Calculated properties

HfVSe2Te2, sheet
functional: r2SCAN+rVV10
remark: doubtful
work function: 5.50 eV